Calculated properties

r²SCAN+rVV10 run on 3-atom Ni nucleus on a Mo(110) substrate, lowest flat-lying form finished: minimum intra-cluster Ni-Ni bond length = 2.50 Å, distance to the nearest surface Mo atom = 2.36 Å, net atomic charge summed over the cluster, Bader method = -1.15 e, total Hirshfeld spin moment of the cluster = 0.0 Bohr magnetons, cluster–support adhesion energy, E_adh (gas-phase cluster fixed in the adsorbed geometry as reference, positive for binding) = 10.44 eV
transition-state theory on optB88-vdW//r²SCAN+rVV10 run on amorphous Ta2O5 with 4.7 OH per 100 Å² of surface, reaction Ru(chd)(CO)3 → Ru(chd)(CO)2* + CO (Ru(chd)(CO)3 = tricarbonyl(1,3-cyclohexadiene)ruthenium), 1.27 nm² cell, gas at 10 Pa (remark: r2SCAN+rVV10 missed its lab check on sticking probabilities; a lower path may exist; one patch of a glass that a learned potential made; the slab has a lower form) finished: log10 of the site-normalized net reaction rate in s⁻¹ at 150 °C, with competing channels neglected = -5.8, log10 of the site-normalized net reaction rate in s⁻¹ at 250 °C, with competing channels neglected = -4.8, log10 of the site-normalized net reaction rate in s⁻¹ at 350 °C, with competing channels neglected = -4.2, log10 of the site-normalized net reaction rate in s⁻¹ at 450 °C, with competing channels neglected = -3.8
harmonic transition-state theory on rev-vdW-DF2 run on AlH(CH3)Cl* → AlH(CH3)* + Cl* on Al/Sc-terminated Al3Sc(111) (remark: this method missed its lab check on barriers) finished: log10 of the forward rate coefficient in s⁻¹ at 200 °C = 12.1, log10 of the forward rate coefficient in s⁻¹ at 300 °C = 12.2, log10 of the forward rate coefficient in s⁻¹ at 400 °C = 12.2, log10 of the reverse reaction rate per site in s⁻¹ at unit coverages and 300 °C = 9.0, log10 of the probability of reaction per surface impingement from the gas at 300 °C = 0.0
RPBE//rev-vdW-DF2 run on reaction TiCpCl3* → TiCl3* + (Cp)* on Si-terminated C54-TiSi2(111) precovered with 8.8 Cl per nm², 1.36 nm² cell (remark: the surface itself rearranges; the layer rearranges into a lower form than its reference; counts from the reactant's rearranged layer; the top may be too high, as its layer is in a higher form than the reactant's; the search may have missed a lower arrangement of the layer; may include a further rebuilding of the surface; a lower path may have been missed; only an estimate, as no saddle converged; the reactant is unbound in this method, so this means little) finished: transition-state energy relative to the adsorbed reactant = 4.58 eV